Calculated properties

tetragonal BeCu2I4 (I-42m) by r2SCAN meta-GGA -> unit-cell edge length a 6.057 angstrom, unit-cell parameter c 11.33 angstrom
rhombohedral Ge2Bi2Te5 (R3m), Mg_Bi defect (site 1 of 2), Mg doping level: 25% by r²SCAN+rVV10 -> unit-cell edge length a 4.220 angstrom, unit-cell parameter c 53.22 angstrom, average distance from the impurity site to the 6 nearest atoms 2.949 angstrom, ΔV/V (per-atom volumes) -3.984 %